Simulation summary

Al(N(CH3)2)3 adsorbed on Al-terminated Ni2Al3(10-11) by rev-vdW-DF2 (remark: this method missed its lab check on binding energies) -> Gibbs adsorption energy within the harmonic approximation at 200 °C and 10 Pa -1.65 eV, Gibbs adsorption energy within the harmonic approximation at 300 °C and 10 Pa -1.34 eV, Gibbs adsorption energy within the harmonic approximation at 400 °C and 10 Pa -1.04 eV
Al(N(CH3)2)I2 adsorbed on Al/Cu-terminated η2-CuAl(001) (axes b < c < a) by rev-vdW-DF2 (remark: this method missed its lab check on binding energies) -> Gibbs adsorption energy within the harmonic approximation at 200 °C and 10 Pa -1.30 eV, Gibbs adsorption energy within the harmonic approximation at 300 °C and 10 Pa -1.00 eV, Gibbs adsorption energy within the harmonic approximation at 400 °C and 10 Pa -0.70 eV
Mo(PF3)6 on the Mo/Si-terminated (110) surface of tetragonal MoSi2 by optB88-vdW//rev-vdW-DF2 (remark: the same calculation in rev-vdW-DF2 missed its lab check on binding energies) -> Gibbs adsorption energy within the harmonic approximation at 200 °C and 10 Pa 0.60 eV, Gibbs adsorption energy within the harmonic approximation at 300 °C and 10 Pa 0.87 eV, Gibbs adsorption energy within the harmonic approximation at 400 °C and 10 Pa 1.15 eV
CH2CHNCH2 adspecies on the Al termination of NiAl(100) by rev-vdW-DF2 (remark: this method missed its lab check on binding energies) -> Gibbs adsorption energy within the harmonic approximation at 200 °C and 10 Pa -1.94 eV, Gibbs adsorption energy within the harmonic approximation at 300 °C and 10 Pa -1.64 eV, Gibbs adsorption energy within the harmonic approximation at 400 °C and 10 Pa -1.35 eV
SiFI3 adsorbed on the (131) surface of C54-phase TiSi2 with mixed Si/Ti termination (lattice parameters a < b < c) by optB88-vdW//rev-vdW-DF2 (remark: the same calculation in rev-vdW-DF2 missed its lab check on binding energies; an adsorbate has partly split; close to its periodic image, so may depend on the cell's size; some starts fell apart, so it may be short-lived) -> Gibbs adsorption energy within the harmonic approximation at 200 °C and 10 Pa -1.40 eV, Gibbs adsorption energy within the harmonic approximation at 300 °C and 10 Pa -1.14 eV, Gibbs adsorption energy within the harmonic approximation at 400 °C and 10 Pa -0.88 eV
Al(C2H5)3 adsorbed on Al/Ru-terminated RuAl(110) by optB88-vdW//rev-vdW-DF2 (remark: the same calculation in rev-vdW-DF2 missed its lab check on binding energies) -> Gibbs adsorption energy within the harmonic approximation at 200 °C and 10 Pa -0.82 eV, Gibbs adsorption energy within the harmonic approximation at 300 °C and 10 Pa -0.50 eV, Gibbs adsorption energy within the harmonic approximation at 400 °C and 10 Pa -0.19 eV
Al(CH3)Cl2 adsorbed on the Rh (100) facet by rev-vdW-DF2 (remark: this method missed its lab check on binding energies; some starts fell apart, so it may be short-lived) -> Gibbs adsorption energy within the harmonic approximation at 200 °C and 10 Pa -1.02 eV, Gibbs adsorption energy within the harmonic approximation at 300 °C and 10 Pa -0.76 eV, Gibbs adsorption energy within the harmonic approximation at 400 °C and 10 Pa -0.50 eV
SiCl3N(CH3)2/NiSi(010) (Ni/Si-terminated, axis convention b < a < c) by rev-vdW-DF2 (remark: this method missed its lab check on binding energies) -> Gibbs adsorption energy within the harmonic approximation at 200 °C and 10 Pa 0.67 eV, Gibbs adsorption energy within the harmonic approximation at 300 °C and 10 Pa 0.93 eV, Gibbs adsorption energy within the harmonic approximation at 400 °C and 10 Pa 1.20 eV